First-principles data

When monoclinic Gd4N2S3 [C2/m] is calculated with r²SCAN shifted to the HSE06 gap, the index of refraction at 589 nm for light polarized 53° from the c-axis is 2.58, the n (λ = 589 nm, E at 14° to a) is 2.61 and the b-axis refractive index at 589 nm is 2.63.
We ran r²SCAN+rVV10 shifted to the HSE06 gap on triclinic C11H13NO3S [P-1] and found that its n (λ = 589 nm, E at 31° to a) is 1.59, its index of refraction at 589 nm for light polarized 14° from the c-axis is 1.90 and its RI at 589 nm (vibration direction 9° from b) is 1.94.
We ran r²SCAN+rVV10 shifted to the HSE06 gap on rhombohedral As2Se2S [R3m] and found that its index of refraction at 589 nm for light polarized perpendicular to the c-axis is 6.98 and its refractive index nc at 589 nm is 5.97. In the lab, As2Se2S (amorphous) shows a refractive index of 2.7 (at 1550 nm).
We ran r²SCAN shifted to the HSE06 gap on monoclinic KAc2NpO6(O2) [P2/m] and found that its n (λ = 589 nm, E at 20° to a) is 2.11, its b-axis refractive index at 589 nm is 2.13 and its index of refraction at 589 nm for light polarized 27° from the c-axis is 2.16.
We ran r²SCAN shifted to the HSE06 gap on monoclinic Cs3AmF7 [Cm] and found that its refractive index at 589 nm normal to the bc plane is 1.50, its refractive index nc at 589 nm is 1.51 and its b-axis refractive index at 589 nm is 1.52.
We ran r²SCAN+rVV10 shifted to the HSE06 gap on monoclinic Tl4CeTe4 [C2/m] and found that its n (λ = 589 nm, E at 19° to a) is 3.69, its b-axis refractive index at 589 nm is 3.99 and its index of refraction at 589 nm for light polarized 49° from the c-axis is 3.93.
When PbHgNpBr6 [P-31c] is calculated with r²SCAN+rVV10 shifted to the HSE06 gap, the index of refraction at 589 nm for light polarized perpendicular to the c-axis is 2.08 and the refractive index nc at 589 nm is 1.96.
We ran r²SCAN shifted to the HSE06 gap on hexagonal Lu2O2Se [P63/mmc] and found that its index of refraction at 589 nm for light polarized perpendicular to the c-axis is 2.35 and its refractive index nc at 589 nm is 2.39.
When trigonal Rb2SnF6 [P-3m1] is calculated with r²SCAN shifted to the HSE06 gap, the index of refraction at 589 nm for light polarized perpendicular to the c-axis is 1.46 and the refractive index nc at 589 nm is 1.45.
When In2GaBr3 [Immm] is calculated with r²SCAN+rVV10 shifted to the HSE06 gap, the n (E ∥ a, λ = 589 nm) is 2.78, the b-axis refractive index at 589 nm is 2.80 and the refractive index nc at 589 nm is 2.84.
When ZnSnGe2O6 [C2/c] is calculated with r²SCAN shifted to the HSE06 gap, the b-axis refractive index at 589 nm is 1.92, the n (λ = 589 nm, E at 12° to a) is 1.95 and the index of refraction at 589 nm for light polarized 32° from the c-axis is 2.02.
We ran r²SCAN+rVV10 shifted to the HSE06 gap on triclinic Tl2AuInBr6 [P1] and found that its index of refraction at 589 nm for light polarized 4° from the c-axis is 2.26, its RI at 589 nm (vibration direction 33° from b) is 2.28 and its n (λ = 589 nm, E at 40° to a) is 2.38.
We ran r²SCAN shifted to the HSE06 gap on orthorhombic AgScGeS3 [Pnma] and found that its n (E ∥ a, λ = 589 nm) is 3.22, its b-axis refractive index at 589 nm is 3.39 and its refractive index nc at 589 nm is 3.85.
When trigonal AcScMoO6 [P312] is calculated with r²SCAN shifted to the HSE06 gap, the index of refraction at 589 nm for light polarized perpendicular to the c-axis is 2.24 and the refractive index nc at 589 nm is 2.20.
When monoclinic Rb3CeY2Te6 [C2/m] is calculated with r²SCAN+rVV10 shifted to the HSE06 gap, the refractive index along c* at a wavelength of 589 nm is 2.26, the b-axis refractive index at 589 nm is 2.41 and the n (E ∥ a, λ = 589 nm) is 2.41.
We ran r²SCAN+rVV10 shifted to the HSE06 gap on Tl2Ag2NpSe4 [C2/m] and found that its RI at 589 nm (vibration direction 31° from b) is 3.52, its index of refraction at 589 nm for light polarized 30° from the c-axis is 3.54 and its refractive index n for 589 nm light polarised nearly normal to the b–c plane is 3.76.
When HgMn5Br12 [C2/m] is calculated with r²SCAN+U+rVV10 shifted to the HSE06 gap, the refractive index along c* at a wavelength of 589 nm is 2.02, the n (E ∥ a, λ = 589 nm) is 2.07 and the b-axis refractive index at 589 nm is 2.07.
When orthorhombic BaF3 [Pmmn] is calculated with r²SCAN shifted to the HSE06 gap, the n (E ∥ a, λ = 589 nm) is 1.51, the b-axis refractive index at 589 nm is 1.94 and the refractive index nc at 589 nm is 1.49.
We ran r²SCAN shifted to the HSE06 gap on orthorhombic SrGa2O4 [Ama2] and found that its n (E ∥ a, λ = 589 nm) is 1.74, its b-axis refractive index at 589 nm is 1.76 and its refractive index nc at 589 nm is 1.77.
We ran r²SCAN+rVV10 shifted to the HSE06 gap on monoclinic C3H2AgN3O2 [P21/c] and found that its refractive index nc at 589 nm is 1.67, its b-axis refractive index at 589 nm is 2.17 and its refractive index at 589 nm normal to the bc plane is 2.22.
We ran r²SCAN+rVV10 shifted to the HSE06 gap on FeIn2Te3Se [P1] and found that its n (λ = 589 nm, E at 58° to a) is 2.97, its index of refraction at 589 nm for light polarized 24° from the c-axis is 3.15 and its RI at 589 nm (vibration direction 28° from b) is 3.23.
We ran r²SCAN+rVV10 shifted to the HSE06 gap on monoclinic C12H12N4 [C2/c] and found that its index of refraction at 589 nm for light polarized 9° from the c-axis is 1.84, its b-axis refractive index at 589 nm is 2.41 and its refractive index n for 589 nm light polarised nearly normal to the b–c plane is 3.38.
We ran r²SCAN shifted to the HSE06 gap+SOC on Ca2BiSbO6 [R3] and found that its index of refraction at 589 nm for light polarized perpendicular to the c-axis is 2.20 and its refractive index nc at 589 nm is 2.17.
When rhombohedral Na3NpCl6 [R-3] is calculated with r²SCAN+rVV10 shifted to the HSE06 gap, the index of refraction at 589 nm for light polarized perpendicular to the c-axis is 1.62 and the refractive index nc at 589 nm is 1.67.